{"formula": "NiRhPt", "sg": "Cm", "xc": "r2SCAN", "magnetisation [T]": 0.58, "spin polarisation at Fermi level [%]": -32}
{"formula": "NaCaVCl6", "sg": "P-31c", "xc": "r²SCAN+U+rVV10", "magnetisation [T]": 0.11}
{"formula": "Al2AmTe4", "sg": "P4/nbm", "xc": "r²SCAN+rVV10", "magnetisation [T]": 0.37}
{"formula": "NaFeF6", "sg": "P42nm", "xc": "r²SCAN+U", "magnetisation [T]": 0.30}
{"formula": "Sr2MnSbO6", "sg": "I4/m", "xc": "r²SCAN+U", "magnetisation [T]": 0.37}
{"formula": "BaV2(P2O7)2", "sg": "C2/c", "xc": "r²SCAN+U", "magnetisation [T]": 0.088}
{"formula": "InTi5Se8", "sg": "C2/m", "xc": "r2SCAN", "magnetisation [T]": 0.15, "spin polarisation at Fermi level [%]": 33}
{"formula": "Np(BH4)3", "sg": "Fm-3c", "xc": "r2SCAN", "magnetisation [T]": 0.26}
{"formula": "Rb3Na2UF9", "sg": "P-3m1", "xc": "r²SCAN+U", "magnetisation [T]": 0.086}
{"formula": "C12H12Br2Cl2CuN2", "sg": "P-1", "xc": "r²SCAN+rVV10", "magnetisation [T]": 0.032}
{"formula": "TlMgTiCl6", "sg": "Cc", "xc": "r²SCAN+U+rVV10", "magnetisation [T]": 0.047}
{"formula": "EuVO4", "sg": "I41/amd", "xc": "r2SCAN", "magnetisation [T]": 0.84}